DFT results

matlockite-type PbFI by r²SCAN (remark: without LO-TO splitting) => ω<sub>max</sub>(Γ) 274 cm^-1
Pt1 Ru1 (space group #141) by HSE12s+SOC => electronic DOS in a window of about ±0.2 eV centered on the Fermi energy 0.763 states/eV per atom, mean carrier speed at the Fermi energy 5.278 10⁵ m/s
Co1 Ir1 La1 O6 (space group #149) by r²SCAN => E<sub>f</sub> -1.78 eV atom⁻¹
As2 Ba1 Be1 Sr1 (space group #8) by r2SCAN+SOC => volume per atom 28.8 A^3/atom
P1 Pt4 Si1 (space group #166) by r²SCAN => E<sub>f</sub> -0.50 eV atom⁻¹
ordered BeS<sub>0.5</sub>Se<sub>0.5</sub> (space group #115) by PBEsol => min. optical phonon freq. at Γ (imag. as negative) 180.4 cm^-1
Mg5 O1 Se4 (space group #71) by r²SCAN => E<sub>f</sub> -1.55 eV atom⁻¹
Ge5 S1 Se1 Te3 (space group #160) by BEEF-vdW => E<sub>f</sub> -0.10 eV atom⁻¹
Ca1 Sn1 Sr2 Te4 (space group #10) by PBEsol => theoretical E<sub>g</sub>^dir 1.755 eV
BaRh2Zn (space group R-3m) by r2SCAN+D3(BJ) => electronic DOS in a window of about ±0.2 eV centered on the Fermi energy 0.566 states/eV per atom, mean carrier speed at the Fermi energy 2.562 10⁵ m/s
Ir1 Sb2 (space group #225) by PBEsol => bulk modulus B<sub>0</sub> 133 GPa
Ba2 Pt3 (space group #166) by MACE-MPA-0 (machine-learned potential) => bulk modulus B<sub>0</sub> 60 GPa